Q: What does DFT-PBEsol give for a nanosheet of SnPtSe4 (under an in-plane biaxial strain of -1%)?
A: The electron affinity χ is 4.63 eV.

Q: What does optB88-vdW give for Mg2Zn2S3Se [No. 38] ((100) biaxial strain, ε = -2%)?
A: The effective mass of electrons is 0.19 m_e.

Task: estimate the DFT-PBE result for TaSi3C4 [No. 6] (at the lattice parameters of GeSi3C4).
Answer: density of states N(E) averaged over approximately EF ± 0.2 eV 0.331 states/eV per atom

Q: What does DFT-PBE give for CsRbI8 [No. 7]?
A: The calculated direct gap Eg,dir is 1.806 eV.

Q: What does DFT-PBEsol give for Hf3WO8 [No. 47] (+3% biaxial strain parallel to (001), zero out-of-plane strain)?
A: The total energy per atom referenced to zero strain is 33.86 meV atom⁻¹ and the average of the two in-plane principal stresses (tension taken as positive) is 16.55 GPa.

Q: What does DFT-PBEsol give for TiWGe2Si2 [No. 5]?
A: The enthalpy of formation is -0.36 eV atom⁻¹.

Task: estimate the SCAN result for Cu2GaAlO4 [No. 164].
Answer: calculated direct gap Eg,dir 2.615 eV

Task: estimate the DFT-r2SCAN result for a nanosheet of WMoS3Se (remark: doubtful: it includes the strain energy of another functional's geometry).
Answer: enthalpy of formation -0.88 eV atom⁻¹

Q: What does DFT (LDA) give for cubic perovskite PbSnO3 (starting from the Pm-3m structure)?
A: The enthalpy of formation is -1.68 eV atom⁻¹.

Task: estimate the PET-OMat-S (machine-learned potential) result for Nb2CoFeS2 [No. 6].
Answer: mean atomic volume 15.1 A^3/atom

Task: estimate the HSE06@PBE result for a nanosheet of CdI2 (under an in-plane biaxial strain of -3%).
Answer: calculated band-gap energy 3.18 eV

Task: estimate the revPBE result for Ti3Nb3C2N4 [No. 156] (remark: doubtful).
Answer: density of states N(E) averaged over approximately EF ± 0.4 eV 0.360 states/eV per atom